TiMo [R3̄m] / PET-MAD-S 1.6 (machine-learned potential) (remark: doubtful: it relaxed to a cell whose proportions differ from the given one's by over 8%) / volume per atom 16.3 Å³ per atom
TiNb₃Li₄ [Im3̄m], under biaxial strain of -3% in the (111) plane / LDA / volume per atom 13.9 Å³ per atom
TiVSi [R3m], 3 GPa / r²SCAN / volume per atom 15.3 Å³ per atom
aluminum nitride (AlN) [Fm3̄m], -3% biaxial strain parallel to (001), zero out-of-plane strain / GGA-PBEsol / E_strain 32.37 meV per atom / mean in-plane stress σ∥ (positive = tensile) -22.93 GPa
GeWS2Te2 [P3m1], on the lattice of SnWS2Te2 / rev-vdW-DF2 / density of states within about 0.2 eV of the Fermi energy 0.657 states/eV per atom
PrBiS₂Cl₂ [P4mm] / SevenNet-0+D3(BJ) (machine-learned potential) (remark: without LO-TO splitting) / highest Γ-point phonon frequency 310 cm⁻¹
V2S3Te [P3m1] / PBE+rVV10L (remark: doubtful: it includes the strain energy of another functional's geometry) / ΔEf -0.77 eV/atom
ErZn₅ [P6/mmm] / GGA-PBEsol / spin polarisation of the electronic states near the Fermi level -88.46 % / maximum local spin moment 2.416 μ_B
RuSi₂ [Fm3̄m] / PET-MAD-S 1.6 (machine-learned potential) / lowest optical phonon frequency at Γ (imaginary shown as negative) 205.9 cm⁻¹
Cu₅Co₄Ni [P4/mmm] / GGA-PBE / total magnetic moment per atom 0.63 Bohr magnetons per atom
PbGe4 [I-4m2] / MACE-MPA-0 (machine-learned potential) / G_Hill 21.22 GPa / Hill Young's modulus EH 55.69 GPa / elastic constant C11 84.20 GPa / elastic constant C12 24.31 GPa / elastic constant C13 40.03 GPa / elastic constant C33 67.33 GPa
B2 MgAu [Pm-3m] / r²SCAN / density of states within about 0.2 eV of the Fermi energy 0.268 states/eV per atom / mean Fermi speed 14.07 10⁵ m/s / G_Hill 33.23 GPa / Hill Young's modulus EH 89.12 GPa / elastic constant C11 112.9 GPa / elastic constant C12 83.51 GPa